Calculated properties

r2SCAN+rVV10//rev-vdW-DF2 predicts that the elementary step *Si(CH3)2(OC(CF3)(CHC(CF3)(O))) → *Si(CH3)(OC(CF3)(CHC(CF3)(O))) + *CH3 over Ru(0001) (remark: not checked against measurements) has a ΔE_r (each adsorbed species calculated separately) of -0.51 eV.

r2SCAN gives a Zn atom (neighbours O at 2.02, 2.04, 2.04 and 2.13 Å; H at 1.67 Å; nearest metal Zn at 2.82 Å; 1.66 Å from the defect) at interstitial H (charge -1; as H on metal; nearest metals Zn at 1.7 Å, In at 1.9 Å, Zn at 2.3 Å, Zn at 2.9 Å and Ga at 3.1 Å) in amorphous phase of In-Ga-Zn-O with 1:1:2 cation stoichiometry (remark: such values missed their lab check; a learned potential made the glass; usually not the lowest form at this charge; includes a lasting rearrangement of the glass) a C_Q (e²qQ/h) of ⁶⁷Zn of 26.9 MHz and a η_Q of 0.14.

r2SCAN predicts that Ta3Ge in I-4 (r2SCAN structure) has a ρ₀λ product along a (constant mean free path approximation) of 30.4 ×10⁻¹⁶ Ω m², a ρ₀λ product along c (constant mean free path approximation) of 41.9 ×10⁻¹⁶ Ω m² and a ρ×λ figure of merit (constant mean free path, from the isotropic average of the conductivity tensor) of 33.5 ×10⁻¹⁶ Ω m².

PBEsol predicts that a single Cu adatom at a close-packed step on Cu(100) with Ru in every other edge site (remark: the added element's arrangement is assumed) has an adatom energy at the step bottom relative to the terrace of -0.548 eV.

HSE06-D3//r2SCAN+rVV10 gives SiH3(NiPr2) on fluorinated β-Ga2O3(010) (2.9 terminal F and 8.7 bridging F per nm²) (coverage 0.73 per nm², intact) (remark: not checked against measurements; the surface is metastable, as it has a lower form; at best metastable, as a reacted form is lower in r2SCAN+rVV10) an E_slab+ads − E_slab − E_ads,free of -1.35 eV.

transition-state theory on HSE06-D3(BJ)//r2SCAN+rVV10 gives the reaction AcOH → OAc* + H* (by O-H scission, opening one of the surface's Si-N bonds; AcOH = acetic acid) on β-Si3N4(0001) surface with OH and NH densities of 6.0 and 6.0 nm⁻², respectively (1.50 nm² cell, gas at 10 Pa) (remark: r2SCAN+rVV10 missed its lab check on sticking probabilities; a higher saddle may lie on the way; a lower path may exist; the slab has a lower form; with estimated vibrations) a log10 of the surface reaction rate constant relative to the adsorbed state, k in s⁻¹, T = 250 °C of -6.5.

r2SCAN-D4//ωB97X-D3(BJ) predicts that the gas-phase dissociative electron attachment e⁻ + NbF5(NH3) → NbF4(NH3)⁻ (as loosely held pieces) + F (remark: not checked against measurements) has a thermochemical threshold at 0 K of 5.11 eV.

HSE06 gives Mg migration by the interstitial mechanism in diamond-cubic Ge in Fd-3m (path: the lowest for long-range travel, charge +2) (remark: the same calculation in r2SCAN missed its lab check) a volume of migration, defined as +∂E_m/∂p of 5.3 Å^3, a strain derivative of the migration barrier for biaxial strain in the (001) plane (tensile positive) of -31 meV/%, a (∂E_m/∂ε)_min over orientations, uniaxial stress along [110], tension positive of -32 meV/% and a maximum strain derivative of the migration barrier over orientations, uniaxial stress along [110] (tensile strain positive) of 2 meV/%.

PBE0-D3(BJ) gives the gas-phase reaction InH2(nPr) → InH3 + propene (remark: not checked against measurements) an enthalpy of activation, ΔH‡, at T = 298 K for one step of 130.7 kJ mol⁻¹ and a S_TS − S_reactants at 298 K and 1 bar, single step of -16 J/(mol K).

PBEsol predicts that tetragonal (P42/nmc) Hf0.5Zr0.5O2 with Se on 3.12% of the anion sites (stress-free, one quasi-random Hf16Zr16O62Se2 cell) (remark: not checked against measurements; the tetragonal cell is distorted, and is tetragonal only on average) has an ε_∞ (mean) of 5.58.

r2SCAN predicts that V_N in a TaN(001)/a-HfO2/TaN(001) stack with 4.8 extra O atoms per nm² (in the electrode's outer plane at interface 1, at a site bonded to 1 Hf + 5 Ta, 8.0×10¹³ per cm²) (remark: one site in one model) has a minimum Ta–Ta separation across the vacancy of 2.84 Å.

r2SCAN+rVV10 gives BaZrO3 perovskite ((001) film at -1% biaxial strain, space group I4/mcm) (remark: not checked against measurements) a calculated E_g of 3.8 eV.